DFT results

DFT (r2SCAN) predicts that the point defect Sb$_\text{In}$ (next to 2 P and 2 Te) in AgIn$_{3}$P$_{2}$Te$_{2}$ in P$\bar{4}$m2 (1 out of 12) has a lattice constant a of 4.344 Å, a unit-cell edge length c of 12.73 Å, an avg. dopant–NN distance (4 neighbors) of 2.844 Å and a change in cell volume per atom of 1.327 %.
DFT (r2SCAN) gives Ta$_{2}$WGe$_{3}$Si$_{3}$ in C2 a lattice constant a of 4.810 Å, a b of 8.417 Å and a unit-cell edge length c of 6.612 Å.
DFT (r2SCAN) predicts that PtCu$_{6}$ in I4/mmm has a lattice constant a of 2.727 Å, a unit-cell edge length c of 22.71 Å, a theoretical density of 11.34 g/cc, an average nearest-neighbor distance of 2.499 Å and a minimum interatomic distance of 2.477 Å.
DFT (PBEsol) gives the point defect W$_\text{Pb}$ in lead diselenide (PbSe$_{2}$) in I4/mcm (1 out of 8) a lattice constant a of 6.302 Å, a unit-cell edge length c of 7.584 Å, an avg. dopant–NN distance (8 neighbors) of 2.661 Å and a change in cell volume per atom of -4.230 %.
rVV10 gives Ta$_{11}$CdSe$_{24}$ in P31m a lattice constant a of 6.122 Å and a unit-cell edge length c of 25.76 Å.
r2SCAN+D3(BJ) gives Br substituting for S (site 1 of 8) in HfZr2SnS8 in P3m1 (1 in 24) a lattice constant a of 3.671 Å, a unit-cell edge length c of 23.67 Å, an avg. dopant–NN distance (3 neighbors) of 2.856 Å and a change in cell volume per atom of 1.446 %.
DFT (r2SCAN) gives the point defect Ge$_\text{Cu}$ in LaCuO$_{3}$ in R$\bar{3}$c (1 out of 8) a lattice constant a of 5.496 Å, a unit-cell edge length c of 13.22 Å, an avg. dopant–NN distance (6 neighbors) of 1.889 Å and a change in cell volume per atom of 0.600 %.
DFT (PBEsol) predicts that Cu substituting for Mn in Cs2MnCl4 in C2/m (1 in 4) has a lattice constant a of 7.167 Å, a b of 7.163 Å, a unit-cell edge length c of 8.976 Å, an avg. dopant–NN distance (6 neighbors) of 2.531 Å and a change in cell volume per atom of -0.457 %.
hybrid DFT (HSE06) predicts that the point defect Ir$_\text{Si}$ (site 1 of 2) in keatite (silicon(IV) oxide) in P4$_{3}$2$_{1}$2 (1 out of 12) (remark: doubtful: the run may have ended in a false, metastable or unconverged electronic or spin state) has a lattice constant a of 7.451 Å and a change in cell volume per atom of -1.419 %.
hybrid DFT (HSE06) gives Li$_{3}$ClI$_{2}$ in Imm2 a lattice constant a of 4.325 Å, a b of 13.03 Å and a unit-cell edge length c of 6.023 Å.
DFT (r2SCAN) predicts that Cl substituting for Se in KAcSeTe in R3m (1 in 7) has a lattice constant a of 4.688 Å, a unit-cell edge length c of 23.75 Å, an avg. dopant–NN distance (6 neighbors) of 3.383 Å and a change in cell volume per atom of -1.034 %.
DFT (r2SCAN) gives Nb2MoGe6 in C222 a lattice constant a of 4.917 Å, a b of 8.594 Å, a unit-cell edge length c of 6.729 Å, a theoretical density of 8.380 g/cc, an average nearest-neighbor distance of 2.646 Å and a minimum interatomic distance of 2.638 Å.
DFT (r2SCAN) gives the point defect Pb$_\text{Ag}$ in Y$_{3}$Ag$_{2}$Al in P4/mmm (1 out of 8) a lattice constant a of 3.626 Å, a unit-cell edge length c of 11.01 Å, an avg. dopant–NN distance (8 neighbors) of 3.220 Å and a change in cell volume per atom of 1.625 %.
DFT (r2SCAN) predicts that the point defect Cd$_\text{In}$ (site 1 of 2) in Zr$_{5}$AgIn$_{4}$ in P4/mmm (1 out of 16) has a lattice constant a of 3.140 Å, a unit-cell edge length c of 21.76 Å, an avg. dopant–NN distance (12 neighbors) of 3.136 Å and a change in cell volume per atom of -0.114 %.
DFT (r2SCAN) predicts that the point defect Sn$_\text{P}$ (site 2 of 4) in SrP$_{3}$ in C2/m (1 out of 24) has a lattice constant a of 11.68 Å, a b of 7.441 Å, a unit-cell edge length c of 8.670 Å, an avg. dopant–NN distance (3 neighbors) of 2.560 Å and a change in cell volume per atom of 1.986 %.
DFT (r2SCAN) predicts that IrRh$_{2}$Ni$_{5}$ in I4/mmm has a lattice constant a of 5.171 Å and a unit-cell edge length c of 7.224 Å.
DFT (PBEsol) predicts that TaCrB$_{4}$ in P6/mmm has a lattice constant a of 3.057 Å and a unit-cell edge length c of 6.131 Å.
DFT (r2SCAN) predicts that the point defect Hf$_\text{Au}$ (next to 10 Au and 2 Sn) in ζ′-Au$_{5}$Sn (1 out of 20) has a lattice constant a of 5.167 Å, a unit-cell edge length c of 14.39 Å, an avg. dopant–NN distance (12 neighbors) of 2.950 Å and a change in cell volume per atom of 1.000 %.
DFT (r2SCAN) predicts that RuPd5GeSi2 in Amm2 has a lattice constant a of 3.705 Å, a b of 11.17 Å, a unit-cell edge length c of 6.306 Å, a theoretical density of 9.697 g/cc, an average nearest-neighbor distance of 2.424 Å and a minimum interatomic distance of 2.320 Å.
DFT (r2SCAN) predicts that Pt$_{2}$NiCu$_{9}$ in Cmmm has a lattice constant a of 5.156 Å, a b of 15.47 Å and a unit-cell edge length c of 3.633 Å.
DFT (r2SCAN) gives Hf$_{3}$Rh$_{4}$Pt in P4/mmm a lattice constant a of 4.350 Å, a unit-cell edge length c of 6.912 Å, a theoretical density of 14.50 g/cc, an average nearest-neighbor distance of 2.744 Å and an average distance between Pt and its 14 nearest neighbours of 3.000 Å.
DFT (PBEsol) gives the point defect Pb$_\text{Ge}$ in hexagonal Fe$_{3}$Ge (dopant: Pb, 16.7%) a lattice constant a of 5.120 Å, a unit-cell edge length c of 4.187 Å, an avg. dopant–NN distance (12 neighbors) of 2.648 Å and a change in cell volume per atom of 3.728 %.
DFT (r2SCAN) predicts that CdZnGeO$_{4}$ in Cm has a lattice constant a of 17.03 Å, a b of 3.204 Å and a unit-cell edge length c of 6.077 Å.
DFT (r2SCAN) predicts that BaIr2BP in I4mm has a lattice constant a of 3.941 Å and a unit-cell edge length c of 12.06 Å.